Q: What does PBEsol+DMFT give for a (001)-oriented surface of monoclinic CoPd2 [C2/m, No. 12] (11.9 Å thick layer)?
A: The max. long-lived d moment (PM state) is 1.790 Bohr magnetons and the highest instantaneous on-site magnetic moment of the d electrons is 1.978 Bohr magnetons.

Q: What does HSE12 give for a two-dimensional structure of hexagonal bismuth selenide bromide [P6_3mc, No. 186] (thickness 1 layer) (remark: doubtful)?
A: The CBM depth below vacuum is 4.75 eV.

Task: estimate the OFR2 result for Bi substituting for Se (site 2 of 4) in Mg3Cd3S2Se4 [Cm] (1 in 12).
Answer: calculated largest spacing between adjacent energy levels near the Fermi level 0.684 eV and calculated electronic gap between occupied and empty levels 0.000 eV

Task: estimate the PET-OMAD-S (machine-learned potential) result for orthorhombic Ag2Rh2Pt5 [Imm2, No. 44].
Answer: incompressibility 229 GPa